Calculated properties

RPBE ΔSCF on r2SCAN+rVV10 geometries gives a C atom (in C9H24NO3Si, which has no bond to the surface; bonded to 2 H, C and Si) of reacted (3-aminopropyl)triethoxysilane (turned into C9H24NO3Si (with H from the slab, with no bond to the surface)) on Ru(0001) slab with H adatoms in threefold fcc sites at full monolayer coverage (adsorption density 0.63 nm⁻²) (remark: its lab check passed, but had no case like this; other products may be lower; the hole is probably overscreened in this small cell) a C 1s binding energy (referenced to the Fermi level, calibrated to one measured line) of 285.09 eV.
HSE06 (relaxed in HSE06) gives the O-site N dopant in low-density a-InGaZnO4 (4.75 g/cc) (O site, pre-defect bonds 1.86/1.89 Å to Ga and 2.23 Å to In, EF = EC, vs. ½N2 and ½O2) (remark: a learned potential made the glass; not checked against measurements, and a related check on crystals missed; one site in one model) a charged-state formation energy (q = 0) of 4.70 eV and a charged-state formation energy (q = -1) of 3.40 eV.
RPBE predicts that a cluster of 6 Ir atoms on the bare RuAl(110) surface (unreacted on the surface) (remark: the same calculation in r2SCAN+rVV10 missed its lab check; a larger cell may hold a lower, longer shape) has an energy of the heaped or upright form less the flat-lying form of 1.15 eV.
transition-state theory on CCSD(T)//PBE0-D3(BJ) predicts that the gas-phase reaction InMe2(nBu) → InHMe2 + C4H8 (C4H8: 1-butene) (remark: not checked against measurements) has a log10 k_uni (s⁻¹) in the high-pressure limit at 200 °C of -3.7, a log10 k_uni (s⁻¹) in the high-pressure limit at 300 °C of -0.8 and a log10 k_uni (s⁻¹) in the high-pressure limit at 400 °C of 1.2.
B3LYP-D4/C-PCM predicts that the fourth intermediate in the aqueous cleavage of the Si-N bond of Si(NH2)2(OH)-NHSiH3 (a cluster model of silicon nitride) by water (helped by NH3) (3 further explicit waters, etchant at 1 mol/L, associative path; at this point: adduct) has a Si–N distance to the leaving group of 2.056 Å.
transition-state theory on r2SCAN+rVV10 predicts that the reaction SiH(NMe2)3 → Si(NMe2)3* + H* (SiH(NMe2)3 = tris(dimethylamino)silane) on bare (111) face of copper (at a gas pressure of 10 Pa, in a 0.88 nm² simulation cell) (remark: this method missed its lab check on sticking probabilities) has an Arrhenius Ea of the reaction from the adsorbed state at 250 °C of 0.11 eV, a log10(ν / s⁻¹) of the reaction out of the adsorbed state at 250 °C of 12.8, a log10 of the rate constant from the adsorbed state in s⁻¹ at 250 °C of 11.7, a common logarithm of the rate coefficient for the reverse process (per second) at 250 °C of 7.7 and a decadic logarithm of the reaction probability per incident molecule at 250 °C of 0.0.
ωB97M-V//ωB97X-D3(BJ) predicts that the gas-phase ion-pair formation e⁻ + RuCpMe → RuMe⁺ + Cp⁻ + e⁻ (remark: not checked against measurements; a ground state's spin is unsure) has an Eth (thermochemical, 0 K) of 9.58 eV.
rev-vdW-DF2 predicts that the band of the Si-O stretch of OH bonded to Si (mixed with the motion of the slab's own bonds; the higher in wavenumber of 2 such; 2 modes per cell) at the reacting site before the step O-H* + O-Hf(C5H5)(NMe2)2* → (O)2Hf(C5H5)(NMe2)* + HNMe2 (earlier: HfCp(NMe2)3 binds at O-H and loses NMe2 as HNMe2) on amorphous SiO2 with a surface OH density of 4.1 nm⁻² (cell area 1.5 nm²) (remark: not checked against measurements; one small patch, and a learned potential made the glass) has an integrated IR absorption intensity per cell, polarised along the surface normal of 300 km/mol.
DFT-r2SCAN gives an O atom (bonded to 1 Ga and 3 Zn at 1.89 to 2.07 Å) in amorphous In-Ga-Zn oxide (In:Ga:Zn = 1:1:2) (defect-free, quenched sample 1) (remark: such values missed their lab check; a learned potential made the glass) a ¹⁷O QCC (C_Q) of -3.09 MHz and an EFG asymmetry parameter η of 0.42.
HSE06 on r2SCAN+rVV10 geometries predicts that vacancy-compensated Gd-doped Pca2₁ ZrO2, Gd on 6.25% of cation sites and vacancies on 1.56% of O sites (at zero stress, one Zr30Gd2O63 SQS realization, spatially uniform switching, roles of polar and spacer layers exchanged) (remark: not checked against measurements) has a ΔEsw (switching barrier) of 20.4 meV per formula unit.
r2SCAN with spin–orbit coupling + Boltzmann transport with a constant mean free path gives Cu4MgY (#216) (after r2SCAN structural relaxation) (remark: not checked against measurements) a three-axis-averaged transverse orbital Δρ/ρ(0) at Bℓ = 100 T nm (ℓ the mean free path) of 0.92 %, a three-axis-averaged transverse orbital Δρ/ρ(0) at Bℓ = 1000 T nm (ℓ the mean free path) of 28 %, an orbital Δρ∥/ρ0 averaged over three axes at Bℓ = 100 T·nm of 0.38 % and an orbital Δρ∥/ρ0 averaged over three axes at Bℓ = 1000 T·nm of 9.1 %.
DFT-r2SCAN predicts that a Ga atom (bonded to 5 O; 3.30 Å from the defect) at an O vacancy (charge 0; the missing O was bonded to 2 In and 1 Ga; nearest metals In at 1.7 Å, In at 1.7 Å, Ga at 2.6 Å, Ga at 3.1 Å and Ga at 3.3 Å) in a-InGaO (In:Ga = 2:1) (remark: such values missed their lab check; a learned potential made the glass; it may ionize in a larger cell) has a quadrupole interaction constant C_Q of the ⁷¹Ga nucleus of -23.6 MHz and an EFG asymmetry parameter η of 0.81.
ωB97M-V//ωB97X-D3(BJ) gives the gas-phase dissociation (SiMeCl2)2⁺ → CH3SiClSiCl2CH3 + Cl⁺ (parent molecule: 1,1,2,2-tetrachloro-1,2-dimethyldisilane) (remark: not checked against measurements) a ΔE_diss(0 K) of 8.70 eV.
DFT-r2SCAN gives Al on Ga's site in alpha-Ga2O3 (R-3c) a Bader charge on Al for defect charge state q = 0 of 2.60 e.
PBE0-D3(BJ) on r2SCAN+rVV10 geometries predicts that the reaction Si-N + H2 → Si-H + H-N of one molecule with one Si-N bond in Si2N2O glass (cleavage of one typical 1.73 Å bond between the attacked Si (bonded to 1 O, 3 N) and N (bonded to 3 Si, at 86° and 119° to the cleaved bond)) (remark: a learned potential made the glass) has a calculated Γ-point band gap of the cell before the molecule is introduced of 5.91 eV and a calculated zone-centre energy gap of the cell before the neighbouring molecule reacts of 5.93 eV.
optB88-vdW//r2SCAN+rVV10 predicts that a full inhibitor layer of (dimethylamino)trimethylsilane (bound by SiMe3(NMe2) + H* → SiC3H9* + C2H7N) on hydroxylated ZrO2(-111) in the monoclinic phase, with 4.5 bridging OH/nm² (1.33 nm² surface unit cell, packing density 3.0 molecules/nm²) (remark: r2SCAN+rVV10 missed its lab check on layers' densities and losses) has a mean reaction energy per molecule of -1.07 eV and a reaction energy of putting back the most weakly held molecule of -1.00 eV.
ωB97X-D3(BJ) predicts that gas-phase protolytic ligand exchange between TaCl5 and CH3CH(CH3)OH forming Ta(CH3CH(CH3)O)Cl4 and HCl has a distance between the Ta and Cl atoms of the reacting bond in the first reactant of 2.27 Å, a Mayer bond order in reactant 1 of the Ta–Cl bond involved in the reaction of 1.22, a q_Hirshfeld(Ta) in the first reactant of 0.61 e, a H–O bond length (reacting bond, second reactant) of 0.96 Å and a Mayer bond order of the reacting H-O bond in the second reactant of 0.98.
PBE0-D3(BJ) gives the gas-phase reaction Si(NiPr2)(OMe)3 → Si(NHiPr)(OMe)3 + propene (remark: not checked against measurements) a one-step activation enthalpy at 298 K of 285.7 kJ/mol and a ΔS‡ (298 K, 1 bar), one step of -9 J/(mol K).
DFT-r2SCAN predicts that V(Mo)-mediated Mg(Mo) diffusion in body-centered cubic molybdenum (path: the lowest for long-range travel) (remark: a rival form or path lies close; the same calculation in PBEsol missed its lab check) has an activation volume for migration (positive when the barrier increases with pressure) of 0.1 Å3, a strain derivative of the migration barrier for biaxial strain in the (110) plane (tensile positive), minimum over orientations of -52 meV/%, a dE_m/dε for in-plane biaxial strain, (110) plane (ε > 0 in tension, max. over orientations) of 55 meV/%, a lower limit over orientations of the slope of hopping barrier versus tensile strain, uniaxial loading along [100] of -4 meV/% and a maximum strain derivative of the migration barrier over orientations, uniaxial stress along [100] (tensile strain positive) of 5 meV/%.
r2SCAN on HSE06 geometries gives Zn on Si's site next to interstitial C in diamond cubic Si (Fd-3m) (charge -1, spin 1/2, about C2v symmetry, nucleus: Zn with 1 C at 1.94 Å and 2 Si at 2.29 Å, part of the defect, 1.94 Å from the atom with the most spin) (remark: a lower, rearranged state exists) a ⁶⁷Zn electric quadrupole coupling e²qQ/h of 70.5 MHz and a spin density integrated over the atom's Voronoi cell of 0.007 electrons.
transition-state theory on ωB97M-V//r2SCAN+rVV10 gives the reaction Ge-H* + BCl3 → Ge-BCl2* + HCl on 2×1-reconstructed Ge(100) with both atoms of each dimer terminated by one H apiece (at a gas pressure of 10 Pa, in a 1.28 nm² simulation cell) (remark: r2SCAN+rVV10 missed its lab check on sticking probabilities; with estimated vibrations) a log10 of the rate constant from the adsorbed state in s⁻¹ at 250 °C of -2.1.
r2SCAN + dilute-defect thermodynamics predicts that the V(Al) defect in NiAl3 (#62) (multiplicity 8, site-symmetry group 1) (remark: this method missed its lab check on diffusion in compounds) has an effective formation energy at 300 °C in the stoichiometric crystal of 1.61 eV, an Arrhenius formation energy at 300 °C in Al-rich material (0.2 at.% excess Al) of 1.99 eV and an Arrhenius formation energy at 300 °C in Ni-rich material (0.2 at.% excess Ni) of 1.33 eV.
PBEsol on rescaled r2SCAN geometries gives one O atom captured by the Si monovacancy in trimolybdenum silicide (#223) (O-Mo coordination number 4, one Mo leaves its site to form the antisite Mo_Si, incl. vacancy formation, μ_O from O2(g), μ_Si from the pure element) (remark: not checked against measurements) a solution energy without ZPE correction of 2.23 eV and an energy of solution corrected for zero-point vibrations using r2SCAN frequencies of 2.27 eV.
B2GP-PLYP-D3(BJ)//ωB97X-D3(BJ) predicts that the gas-phase dissociative ionization e⁻ + AlH(NMe2)2 → Al(NMe2)2⁺ + H + 2 e⁻ (remark: not checked against measurements) has an Eth (thermochemical, 0 K) of 9.84 eV.